Q: What does HSE06 give for interstitially incorporated H close to where the SiO2 film meets the Si(001) substrate in model 3 (8.3 Å into Si from interface 1, 2 Si bonds at q = +1, 1 Si bonds at q = -1) (remark: one site in one model; this method missed its lab check)?
A: The isotropic 29Si hyperfine splitting constant of the atom bearing the most spin density, in the 0 charge state is -132.7 MHz.

Task: estimate the HSE06 result for an O vacancy with added 2 H near the interface of SiO2 on the polar faces of 4H-SiC (0.9 Å into the amorphous SiO2 from interface 1, the Si face, (0001), of 4H-SiC against SiO2) (remark: one site in one model; the passivant doesn't stay bonded at the defect; this method missed its lab check).
Answer: isotropic 29Si hyperfine splitting constant of the atom bearing the most spin density, in the +3 charge state -473.9 MHz

Q: What does HSE06 give for interstitial Hf near the interface of monoclinic HfO2(001) on amorphous SiO2 (1.1 Å into the amorphous SiO2 from interface 2, bonded to 5 O at charge +4, bonded to 6 O at charge -2) (remark: one site in one model; the defect moves or rebonds away from this site; this method missed its lab check)?
A: The isotropic 29Si hyperfine splitting constant of the atom bearing the most spin density, in the +1 charge state is -1341.1 MHz.

Q: What does HSE06 give for a Si dangling bond (backed by three Si, a centre of the Pb family) near the interface of Si4O5N2 on Si(001) (0.9 Å into the Si from interface 1) (remark: one site in one model; this method missed its lab check)?
A: The isotropic 29Si hyperfine splitting constant of the atom bearing the most spin density, in the 0 charge state is -100.7 MHz.